At the HSE06@PBE level, rhombohedral NbTaLi$_{2}$O$_{6}$ (R3) (-0.75% equibiaxial strain in (0001)) shows a calculated E$_{g}$ (direct) of 5.495 eV. According to DFT-r2SCAN, t-Se has a calculated band gap E$_{g}$ of 1.10 eV. As measured, it has a band gap of 1.8 eV (298 K).